DFT results

r2SCAN meta-GGA predicts that Ni impurity at the (10-12) symmetric tilt boundary with [1-210] tilt axis in hexagonal close-packed Ru (on the most open Ru site of the GB, 1 solute/0.69 nm²) (remark: this method missed its lab check) has a segregation energy from a substitutional site in bulk Ru (negative if bound) of 0.09 eV.